SiC (F-43m), N on Si's site at the Si core of the 30° Shockley partial, Burgers vector 1/6⟨112⟩, line along ⟨110⟩, glide plane (111), core structure: glide set, with its core atoms paired along the line, one defect per 12.3 Å of line / DFT-r2SCAN (remark: this method missed its lab check in Si) / dislocation binding energy for a Fermi level 0.49 eV above the valence band maximum, positive if attractive: 2.92 eV / dislocation binding energy for a Fermi level 1.72 eV above the valence band maximum, positive if attractive: 3.41 eV
gaseous GeH(OMe), name: hydrido(methoxo)germanium / binary-encounter-Bethe (BEB) theory on G0W0 levels//ωB97X-D3(BJ) (remark: this method missed its lab check) / total electron ionization (EI) cross-section maximum: 8.96 Å²
elementary step N2* → 2N* on the Pt(111) surface / optB88-vdW//rev-vdW-DF2 (remark: not checked against measurements) / reaction energy E_rxn, non-interacting separate adsorbates: 0.78 eV
ZrSi2 (Cmcm), Ga on Si's site, the lowest of the inequivalent sites, rich limits set by the pure elements or spontaneous vacancies, ignoring other compounds / optB86b-vdW on r2SCAN geometries (remark: not checked against measurements) / dissolution energy of Ga from bulk Ga (Zr-rich): -1.09 eV / dissolution energy of Ga from bulk Ga (Si-rich): -0.08 eV
In-Ga-Zn oxide (amorphous, 5:1:3 metal atomic ratio), Ga atom (bonded to 4 O; 3.70 Å from the defect) at an O vacancy with one H 2.4 Å away (charge -1; as H on metal; the missing O was bonded to 2 In, 1 Ga and 1 Zn; the metals nearest to the vacant site are In at 1.5 Å, In at 1.8 Å, Zn at 2.6 Å, Ga at 2.9 Å and Zn at 3.7 Å) / DFT-r2SCAN (remark: not checked against measurements; a learned potential made the glass; it may ionize in a larger cell; metals trap two of the electrons, and in HSE06 such forms are almost never as stable as charge +1; without the cell's charged background, about 0.2 eV higher per unit of positive charge; with the core hole its sign may differ) / initial-state Ga 1s core-level shift (CLS) from the mean Ga binding energy in the defect-free film: -0.49 eV / defect-induced initial-state shift in the Ga 1s binding energy of the same atom: -0.37 eV
isolated Zn adatom on Ti(0001) / RPBE (remark: the same calculation in r2SCAN+rVV10 missed its lab check on metal adatoms) / adsorption energy referenced to the isolated gas-phase atom (negative if bound): -1.185 eV
amorphous SiO2 of ordinary density, built by bond switching, reaction Si-O + H2 → Si-H + H-O of one molecule with one Si-O bond, at one 1.62 Å bond picked as typical, with the attacked Si bonded to 4 O, and the leaving O to 2 Si at an angle of 127° to the bond / r2SCAN+rVV10 (remark: the glass is a bond-switching model) / zero-point contribution to the precursor-state energy (referenced to the gas-phase molecule and pristine glass): 0.07 eV / zero-point correction to E_TS, with the free gas and the empty glass as reference: 0.14 eV / ΔZPE of reaction (vs. free molecule + bare glass): 0.25 eV
HfZrO4 (#7), Si–Si complex (Si_Hf–Si_Hf), polar orthorhombic phase, Hf and Zr in alternate (001) planes, charge 0, C1 symmetry, local vibrational mode: the highest of 3 found about its light atoms, mostly of atoms other than the defect's Si and Si / DFT-r2SCAN (remark: may lie within the host's longitudinal optical band) / normalized kinetic energy distribution (KED) weight in the mode for a neighboring O atom 1.71 Å away from the defect's Si: 0.54 / normalized kinetic energy distribution (KED) weight in the mode for a neighboring O atom 1.87 Å away from the defect's Si: 0.20 / normalized kinetic energy distribution (KED) weight in the mode for a neighboring O atom 1.70 Å away from the defect's Si: 0.06 / fractional contribution to the mode's kinetic energy from the defect silicon atom whose nearest oxygen neighbour is closer: 0.05 / fraction of the mode's kinetic energy on a nearby O atom: 0.03
bare WC(0001), ending in W, ordered monolayer of the carboxylic acid C7H6O2 (R-COOH → RCOO* + ½ H2, R = phenyl) / r2SCAN+rVV10 on rev-vdW-DF2 geometries (remark: this kind of calculation missed its lab check; at one density or more, a carboxylate has bent over, and binds through its carbon too; at one density or more, a ring has leant over, and binds through its carbons) / surface density that minimises the energy per adsorbed molecule (3.42, 3.9 and 4.55 compared): 3.90 molecules/nm²
indium gallium oxide (amorphous, 3 In per 1 Ga), O atom (neighbours Ga at 1.82 Å (which has 4 O), Ga at 1.84 Å (5 O), In at 2.14 Å (6 O)), sample 7, generated by quenching, no defect introduced / r2SCAN ΔSCF (remark: not checked against measurements; a learned potential made the glass) / O 1s core-level shift (CLS) from the mean O binding energy in the pristine film: 0.02 eV
indium gallium oxide (amorphous, 2 In per 1 Ga), O atom (bonded to 4 In; 3.52 Å from the defect) at an O vacancy (charge 0; the missing O was bonded to 2 In and 1 Ga; nearest metals In at 1.6 Å, Ga at 1.7 Å, In at 2.6 Å, In at 3.3 Å and In at 3.6 Å) / DFT-r2SCAN (remark: not checked against measurements; a learned potential made the glass; with the core hole its sign may differ) / initial-state O 1s core-level shift (CLS) from the mean O binding energy in the defect-free film: -0.43 eV / defect-induced initial-state shift in the O 1s binding energy of the same atom: -0.02 eV
aqueous-phase scission of the silicon–oxygen bond in Si(GeH3)3-OH (a molecular model for SiGe) by the HF2⁻ ion, microsolvated by 3 extra waters, 1 mol/L etchant, associative route / PBE0-D3(BJ)/SMD//B3LYP-D4 (remark: this method missed its lab check; the change with temperature is unreliable) / per-bond log10 TST rate (rate in s⁻¹) for 1 M etchant at T = 80 °C: 2.8
gaseous RhCp(C2H4)(CO), name: carbonyl(cyclopentadienyl)(ethylene)rhodium / binary-encounter-Bethe (BEB) theory on G0W0 levels//ωB97X-D3(BJ) (remark: not checked against measurements) / total electron ionization (EI) cross-section maximum: 27.8 Å² / electron energy E_max at peak ionization cross section: 74 eV
GaN (#186), ordered alloy with Si substituting for 1 of 8 Ga atoms, wurtzite, charge-neutral Ga7SiN8 supercell, space group P3m1, uniaxial tension along [0001], other stress components relaxed / RPBE / σ_true at 10.9% tensile strain: 18.7 GPa / σ_true at 12.5% tensile strain: 18.2 GPa
isolated Co adatom on Cu(111) whose top layer contains Pb at a fraction of 1/4 / transition-state theory on PBEsol with r2SCAN+rVV10's prefactor (remark: not checked against measurements; the added element's arrangement is assumed) / single-path hopping rate in the most favorable direction at 25 °C: 74 s⁻¹ / single-path hopping rate in the most favorable direction at 100 °C: 10000 s⁻¹ / single-path hopping rate in the most favorable direction at 250 °C: 2.7e+06 s⁻¹ / single-path hopping rate in the most favorable direction at 400 °C: 5.9e+07 s⁻¹
gaseous GeBr3, name: tribromogermyl radical / binary-encounter-Bethe (BEB) theory on G0W0 levels//ωB97X-D3(BJ) (remark: not checked against measurements) / total electron ionization cross section at 70 eV: 16.1 Å² / total electron ionization cross section at 100 eV: 14.9 Å² / total electron ionization cross section at 200 eV: 11.0 Å² / total electron ionization cross section at 500 eV: 6.06 Å² / total electron ionization cross section at 1000 eV: 3.58 Å²
Gd-doped tetragonal (P42/nmc) HfO2 with Gd on 6.25% of cation sites and compensating vacancies on 1.56% of O sites, on a (001) polar-phase template at +3% epitaxial strain, in its own energetically favored orientation, one Hf30Gd2O63 quasirandom configuration / HSE06 on r2SCAN+rVV10 geometries (remark: not checked against measurements; the tetragonal cell is distorted, and is tetragonal only on average; 4f levels left out) / highest occupied level relative to that of the polar Pca2_1 film, aligned at the anions: -0.07 eV / conduction band minimum relative to that of the polar Pca21 film (aligned at the anions): 1.10 eV
Si(111), with one CH3 on each top Si atom, one impact of a neutral 50 eV Ar atom, incident along the normal, on a line that passes 1.03 Å from H 2.3 Å above the top and 1.30 Å from H 2.3 Å above the top, slab at 0 K, depths below the host's highest atom, negative above it / r2SCAN molecular dynamics (remark: one trajectory, not a mean) / slab KE at t = 327.4 fs: 10.89 eV
wurtzite AlN (#186), vacancy–Hf complex (V_N–Hf_Al), charge +1, spin 1/2, about Cs symmetry, nucleus: Al with 3 N at 1.88 to 1.91 Å, 3.01 Å from the atom with the most spin, mean of 2 alike / DD-PBE0 on HSE06 geometries (remark: the isotropic part lacks core polarization) / isotropic ²⁷Al HFCC: 143 MHz / b(²⁷Al) = (A_∥ − A_iso)/2: 13.6 MHz
glassy ZrSiO4, one Ne atom, at one cell's bottleneck, in a ring of 5 Zr and 5 O atoms, centred 1.6 Å from the nearest atom of the undisturbed glass, closest contact Ne to O 2.31 Å / transition-state theory on r2SCAN+rVV10 (remark: not checked against measurements; a learned potential made the glass; bonds of the glass change; uncertain by an order of magnitude or more; a real film may be far more permeable) / log10 permeability coefficient (mol m⁻¹ s⁻¹ Pa⁻¹) for that cell at 25 °C, dilute gas: -26.4 / log10 permeability coefficient (mol m⁻¹ s⁻¹ Pa⁻¹) for that cell at 200 °C, dilute gas: -21.8 / log10 permeability coefficient (mol m⁻¹ s⁻¹ Pa⁻¹) for that cell at 400 °C, dilute gas: -19.4 / log10 permeability coefficient (mol m⁻¹ s⁻¹ Pa⁻¹) for that cell at 900 °C, dilute gas: -17.0
an O vacancy in amorphous In-Sn oxide (In:Sn = 9:1), 20 sampled sites that can trap electrons, Fermi level at the conduction band minimum / DD-PBE0 (remark: a learned potential made the glass; not checked against measurements) / site fraction with stable q = +2: 95 % / site fraction with stable q = 0: 5 %
theta-Al2O3 (C2/m), Ga on Al's site next to interstitial H, charge 0, spin 1/2, on the Al site with 4 O at a mean 1.77 Å, about C1 symmetry, nucleus: H with 1 O at 1.49 Å, part of the defect and with the most spin / DD-PBE0 on HSE06 geometries (remark: this charge is never the stable one) / isotropic ¹H HFCC a_iso: 904 MHz / T(¹H) (A∥ = A_iso + 2T): 8.31 MHz / atomic spin population (Voronoi partitioning): 0.524 electrons
second activated complex formed as H3PO4 breaks the Si–N bond of SiF3–NHSiH3 (a cluster mimicking silicon nitride) in aqueous medium, 6 further explicit waters, etchant at 1 mol/L, associative path; at this point: H transfer / B3LYP-D4/C-PCM / Si–N distance to the leaving group: 1.791 Å / absolute value of the imaginary frequency: 965 cm-1
indium gallium oxide (amorphous, 1 In per 5 Ga), Ga atom (bonded to 4 O; 2.69 Å from the defect) at an O vacancy with two H 4.2 and 7.2 Å away (charge +2; as one H on metal and a hydroxyl; the missing O was bonded to 3 Ga; the metals nearest to the vacant site are Ga at 1.9 Å, Ga at 2.2 Å, Ga at 2.3 Å, Ga at 3.0 Å and Ga at 3.0 Å) / DFT-r2SCAN (remark: not checked against measurements; a learned potential made the glass; without the cell's charged background, about 0.2 eV higher per unit of positive charge; with the core hole its sign may differ) / initial-state Ga 1s core-level shift (CLS) from the mean Ga binding energy in the defect-free film: -0.18 eV / defect-induced initial-state shift in the Ga 1s binding energy of the same atom: -0.36 eV
a shorted capacitor of tetragonal (P4mm) PbZr0.5Ti0.5O3 (001) between Co-ended CoAl(001) electrodes, 16 cation planes thick, ending in (Zr,Ti)O2 below and PbO above, ordered alloy, CsCl-type CoAl strained to fit the film, abrupt single-domain model, polarized away from the top interface, at the interface that the polarization points toward / r2SCAN+rVV10 (remark: not checked against measurements) / number of contacts from film Zr to electrode Co, normalized by interface area: 12.6 per nm² / shortest Zr(film)–Co(electrode) distance: 2.64 Å / mean contact distance between the film's zirconium and the electrode's cobalt atoms: 2.65 Å / number of contacts from film Zr to electrode Al, normalized by interface area: 3.1 per nm² / shortest Zr(film)–Al(electrode) distance: 3.01 Å / mean contact distance between the film's zirconium and the electrode's aluminum atoms: 3.01 Å
gaseous BF3(PMe3), name: trifluoro(trimethylphosphine)boron / G0W0@ωB97X-D3(BJ)//ωB97X-D3(BJ) / binding energy of occupied level 7, counted from the highest, with levels of like energy grouped: 15.3 eV / binding energy of occupied level 8, counted from the highest, with levels of like energy grouped: 15.5 eV / binding energy of occupied level 9, counted from the highest, with levels of like energy grouped: 16.0 eV / binding energy of occupied level 10, counted from the highest, with levels of like energy grouped: 16.8 eV / binding energy of occupied level 11, counted from the highest, with levels of like energy grouped: 16.9 eV / binding energy of occupied level 12, counted from the highest, with levels of like energy grouped: 18.3 eV
unmodified tantalum (110), ordered monolayer of the amine C4H11N (R-NH2 → RNH2*, R = butyl), molecules packed at 4.35 per nm², 1 to a cell / rev-vdW-DF2 (remark: this kind of calculation missed its lab check) / monolayer height, measured from the uncoated surface's highest atom to the molecules' highest atom with H omitted: 6.7 Å
Si vacancy near the interface of pseudomorphic Si on Si0.75Ge0.25(001), 2.1 Å into the Si0.75Ge0.25 from interface 1, at a site bonded to 4 Si, Fermi level at the VBM of Si0.75Ge0.25, against Si / DFT-HSE06 (remark: one site in one model; a nearby site is lower; a lower state of another sort isn't counted; not checked against measurements) / E_f (q = +2): 4.39 eV / E_f (q = +1): 4.27 eV / E_f (q = 0): 4.31 eV / E_f (q = -1): 4.78 eV
Ge(100)-(2×1), with one H on each dimer atom, etch step (*Ge)2(*GeH)GeF + F(g) → (*Ge)2GeF2 + *GeH• (F• breaking the Ge-Ge dimer bond), 1.28 nm² cell / r2SCAN+rVV10 (remark: its electronic state is in doubt) / Ge-F separation at the saddle point (bond formed in the reaction): 1.77 Å / Ge-Ge distance at the transition state, a bond that the reaction breaks: 2.73 Å / lower-bound estimate of the imaginary harmonic frequency at the transition state: 44 cm-1
zinc-blende GaAs (#216), Rh substituting for Ga, total spin moment of 2 μB in the 0 charge state and 3 μB in the -1 charge state / DFT-r2SCAN (remark: the spin is unsure; such values missed their lab check) / PL band width W(0 K) for electron capture by the 0 state: 0.11 eV
amorphous In-Zn oxide (In:Zn = 1:1), O atom (bonded to 1 In and 2 Zn; 3.93 Å from the defect) at an O vacancy (charge 0; the missing O was bonded to 1 In and 2 Zn; nearest metals Zn at 1.4 Å, Zn at 1.7 Å, In at 1.9 Å, Zn at 3.4 Å and Zn at 3.5 Å) / LAK on r2SCAN geometries (remark: such values missed their lab check; a learned potential made the glass) / ¹⁷O C_Q: 4.84 MHz
reactant complex of the gas-phase abstraction Ir(EtCp)(CO)2 + H → Ir(cyclo[C(CHCH3)CHCHCHCH])(CO)2 + H2, multiplicity = 2 / r2SCAN-D4//ωB97X-D3(BJ) (remark: not checked against measurements) / relative enthalpy at 298 K (vs. separated reactants): -120.0 kJ mol⁻¹